{"formula": "Sc2InGa2", "sg": "P4/mbm", "xc": "r²SCAN", "shear modulus [GPa]": 54.5, "E-modulus [GPa]": 134, "Poisson's ratio": 0.23, "crystallographic density D_x [g/cm^3]": 5.77, "bulk modulus B [GPa]": 83.7, "universal elastic anisotropy (A_U)": 0.30}
{"formula": "ThRh2Ge2", "sg": "I4/mmm", "xc": "r²SCAN", "shear modulus [GPa]": 74.5, "E-modulus [GPa]": 193, "Poisson's ratio": 0.30, "crystallographic density D_x [g/cm^3]": 10.7, "bulk modulus B [GPa]": 159, "universal elastic anisotropy (A_U)": 0.36}
{"formula": "Zr2PtAu", "sg": "P21/m, #11", "xc": "r²SCAN", "shear modulus [GPa]": 48.7, "E-modulus [GPa]": 133, "Poisson's ratio": 0.36, "crystallographic density D_x [g/cm^3]": 12, "bulk modulus B [GPa]": 157, "universal elastic anisotropy (A_U)": 2.5}
{"formula": "Fe3Co4", "sg": "I4/mmm, #139", "xc": "r²SCAN", "shear modulus [GPa]": 122, "E-modulus [GPa]": 306, "Poisson's ratio": 0.25, "crystallographic density D_x [g/cm^3]": 8.45, "bulk modulus B [GPa]": 203, "universal elastic anisotropy (A_U)": 0.42}